Relaxed structures from a DFT study of amorphous Ta30Si45C25; melt-quenched

They can include metastable forms, forms that only their symmetry keeps from distorting, and reference structures, such as a clean host or a free molecule. Many lattices were held, and may come from another functional. Learned potentials proposed many of the starting structures, and made any amorphous part.

A cell of the glass (35 C, 63 Si and 42 Ta atoms), relaxed in PBEsol with its volume free:
140
Lattice="12.417 0 0 0 12.417 0 0 0 12.417" pbc="T T T"
C 12.415 2.8 0.138
C 8.461 9.48 0.149
Ta 0.006 6.797 0.358
Si 8.773 11.303 0.384
C 9.283 2.15 0.455
Si 1.273 4.424 0.469
C 6.724 2.263 0.616
Si 2.622 0.839 0.667
Si 10.632 4.819 0.735
Si 3.562 9.537 0.745
Si 0.923 10.741 0.67
C 5.484 9.337 0.915
Si 3.695 5.222 0.992
C 7.156 12.069 0.978
Ta 5.197 0.788 1.186
Si 6.456 5.777 1.18
Si 8.808 6.358 1.361
Si 10.689 12.12 1.554
Ta 10.991 2.426 1.801
Ta 5.485 3.475 1.796
Si 6.079 10.828 1.825
Ta 8.126 1.342 1.932
Si 8.847 8.702 1.851
Si 1.046 1.515 2.351
Ta 6.415 8.118 2.517
Si 3.703 11.355 2.53
Si 1.594 6.547 2.609
Si 3.906 7.353 2.633
Si 11.91 8.246 2.554
Ta 1.928 9.245 2.642
Si 1.194 3.881 2.822
Si 10.537 10.138 2.822
Ta 11.575 5.596 2.953
Si 3.803 2.144 3.25
C 6.523 10.206 3.47
C 1.472 0.204 3.604
C 9.487 2.331 3.564
Si 5.984 5.617 3.551
C 1.971 11.311 3.551
Ta 3.487 4.9 3.804
Si 8.908 5.915 3.816
C 8.191 1.924 3.935
C 5.177 3.512 3.935
C 10.968 7.36 4.041
Si 11.049 1.263 4.233
Si 10.308 3.894 4.217
Ta 4.483 9.538 4.314
C 9.597 7.622 4.423
Ta 6.286 1.726 4.483
Ta 8.31 9.429 4.562
C 10.362 10.266 4.66
C 7.386 5.434 4.842
C 2.562 8.685 4.756
Si 6.236 11.531 4.78
Ta 3.574 0.062 4.909
Ta 0.69 7.543 4.909
Si 1.863 3.053 4.99
Si 6.16 7.698 5.021
Si 9.656 11.926 5.114
Si 0.979 0.742 5.269
Si 0.001 4.893 5.261
Si 1.752 10.312 5.267
Si 11.787 9.741 5.727
Ta 9.062 2.255 5.89
Ta 4.32 3.311 5.916
C 4.663 10.93 5.94
C 4.003 5.467 5.994
Si 6.991 4.007 6.068
Si 2.099 5.474 6.212
Ta 8.427 7.131 6.246
Si 9.786 4.958 6.346
Ta 3.631 7.6 6.337
Ta 12.076 2.552 6.5
Si 5.327 1.205 6.829
C 11.615 4.676 6.944
Ta 5.974 9.527 6.926
Ta 7.666 12.061 6.853
Si 11.267 7.677 6.968
Si 8.648 9.619 7.175
Ta 0.571 11.631 7.189
Si 5.993 6.792 7.254
Si 2.228 2.786 7.424
C 8.474 3.785 7.351
Si 1.218 7.306 7.533
Si 10.22 12.341 7.464
C 10.424 1.95 7.577
C 0.961 1.346 7.694
Si 2.178 9.666 7.909
C 3.995 9.11 7.982
Ta 4.263 11.589 8.015
Ta 4.19 5.12 8.281
Ta 0.862 4.827 8.443
Si 11.598 9.736 8.378
C 6.377 11.152 8.503
Si 9.639 6.786 8.569
C 2.203 11.36 8.618
Ta 10.386 4.16 8.692
Ta 8.693 1.927 8.808
Si 7.423 8.088 8.752
Ta 7.458 5.123 8.862
Si 2.193 0.722 8.993
Si 6.408 0.67 8.954
C 2.592 3.725 9.092
C 5.692 3.938 9.117
Ta 11.699 1.264 9.216
Ta 4.244 2.313 9.159
Si 9.494 10.153 9.4
Ta 12.011 7.248 9.631
Ta 2.821 7.767 9.558
C 12.085 3.36 9.65
Ta 5.352 9.487 9.71
Si 5.304 6.864 9.753
Si 7.429 11.095 10.118
Si 6.757 2.888 10.242
Ta 0.746 11.065 10.206
C 8.833 3.917 10.289
C 9.817 0.988 10.4
C 4.389 11.23 10.378
C 1.076 0.696 10.487
Si 2.816 5.136 10.533
Ta 1.355 2.792 10.814
Si 12.199 4.988 10.804
Si 10.597 11.764 10.929
Si 4.996 0.441 10.993
C 1.137 7.784 11.036
Si 3.053 10.127 10.988
Ta 9.729 5.991 11.083
Si 9.328 8.613 11.145
Ta 5.326 4.732 11.244
Ta 10.502 2.851 11.312
Si 7.257 6.556 11.297
Si 12.257 9.098 11.522
Ta 7.806 0.926 11.572
C 10.914 7.843 11.58
Si 3.928 2.563 11.905
Si 6.715 9.312 11.902
Si 2.447 7.112 12.198
Ta 4.937 7.463 12.312
Ta 0.187 0.647 12.388
Ta 7.954 3.897 12.367

A cell of the glass (35 C, 63 Si and 42 Ta atoms), relaxed in PBEsol with its volume free:
140
Lattice="12.4141 0 0 0 12.4141 0 0 0 12.4141" pbc="T T T"
Ta 4.186 2.8 0.037
Si 0.157 8.583 0.043
Si 7.996 10.159 0.101
Si 8.307 4.261 0.247
Ta 6.858 1.771 0.277
Si 0.342 0.577 0.429
C 11.006 1.44 0.403
Si 4.596 9.412 0.516
Ta 8.866 7.457 0.677
Si 11.753 10.779 0.868
C 7.541 5.896 1.156
Ta 11.708 6.305 1.247
Si 2.217 1.705 1.362
Ta 11.512 3.325 1.374
Si 3.797 5.591 1.369
Ta 2.505 7.806 1.448
C 6.525 12.406 1.441
Si 1.457 4.629 1.646
C 7.675 8.934 1.62
Ta 5.988 7.569 1.672
C 5.324 2.478 1.922
Ta 6.074 4.449 1.855
Si 2.507 11.322 1.905
Si 8.401 12.25 1.876
Si 8.838 2.481 2.001
Ta 4.573 0.567 2.239
Ta 10.832 0.673 2.405
C 1.078 6.342 2.405
Ta 6.439 10.49 2.423
C 10.032 7.297 2.459
Si 12.2 8.547 2.522
Ta 9.078 5.214 2.649
C 11.196 4.901 2.77
C 2.74 9.669 2.782
Si 9.112 8.918 2.909
Ta 3.391 3.434 3.007
C 1.558 8.908 2.962
Si 0.681 12.051 3.144
Si 11.037 10.531 3.225
Si 0.89 2.588 3.307
Si 4.404 8.963 3.252
C 7.901 3.387 3.386
Ta 4.528 6.237 3.744
C 6.602 7.005 3.731
Ta 6.132 2.385 4.021
C 5.344 4.273 3.97
C 7.753 6.389 4.019
Si 1.886 6.668 4.017
Ta 11.257 6.555 4.137
Si 2.907 1.134 4.204
Ta 10.98 3.304 4.154
C 8.815 3.815 4.442
C 2.762 5.029 4.442
Ta 8.747 11.064 4.365
C 6.549 10.454 4.461
Si 5.283 11.954 4.482
Ta 0.768 9.813 4.722
Si 10.228 0.9 5.006
Si 9.032 5.585 5.171
Si 9.191 8.311 5.325
Ta 0.651 0.49 5.503
Si 7.743 0.825 5.511
C 1.888 7.935 5.493
Si 3.73 8.101 5.477
Ta 1.286 4.113 5.623
Si 11.075 11.084 5.682
Ta 4.264 4.25 5.836
C 4.597 6.486 5.871
Ta 6.868 6.793 5.988
Si 3.736 11.018 6.045
C 1.864 10.948 6.164
Si 11.169 4.943 6.296
Si 0.64 6.638 6.251
Si 11.443 8.643 6.298
Ta 6.539 9.96 6.43
C 8.001 11.557 6.368
Si 11.652 2.456 6.464
Ta 9.123 2.916 6.5
Si 2.855 1.555 6.603
C 4.42 9.378 6.553
Si 6.175 2.407 6.712
C 7.943 8.406 6.838
C 5.092 6.027 7.091
C 2.766 3.362 7.179
Ta 9.302 10.078 7.304
Si 8.416 5.228 7.438
Ta 1.348 8.889 7.465
Si 6.114 4.56 7.676
Si 4.397 0.071 7.775
Si 1.294 11.698 7.78
Ta 11.23 0.355 7.973
Ta 7.248 0.049 8.08
Si 1.93 4.972 8.187
Si 11.717 10.259 8.213
C 5.47 1.534 8.26
Ta 0.971 2.522 8.273
Si 10.646 6.15 8.427
Si 4.399 8.962 8.359
Si 10.95 3.637 8.492
Si 4.651 6.657 8.8
Si 9.262 1.812 8.89
Ta 8.286 7.327 8.94
Si 0.479 6.887 8.955
Ta 3.875 3.116 9.204
C 3.513 5.267 9.202
Si 5.973 10.526 9.289
Ta 6.871 2.774 9.418
C 7.043 5.109 9.388
Si 9.416 11.651 9.44
C 0.201 0.895 9.475
C 6.338 6.361 9.465
Si 9.896 9.207 9.595
Si 2.819 11.79 9.601
Si 2.592 9.42 9.76
Si 0.18 9.108 10.019
Ta 9.106 4.719 10.13
Ta 5.093 0.538 10.288
Si 0.945 3.879 10.478
Si 12 11.802 10.461
Si 7.602 0.133 10.693
Si 6.981 8.929 10.728
Ta 11.324 2.16 10.763
Ta 1.823 1.357 10.858
C 5.545 2.611 10.94
Ta 10.806 7.202 10.873
C 8.703 6.699 11.04
C 2.626 3.301 11.094
Si 8.84 2.293 11.204
Ta 3.191 5.295 11.273
Si 3.66 7.923 11.309
Si 0.809 6.22 11.356
Si 11.238 4.68 11.621
Ta 6.586 6.243 11.572
C 5.588 8.141 11.84
Ta 1.568 10.713 11.843
Si 10.208 9.526 11.959
Ta 9.81 12.161 12.019
Si 5.743 11.501 12.346
Si 3.516 12.41 12.307
C 4.953 4.905 12.405
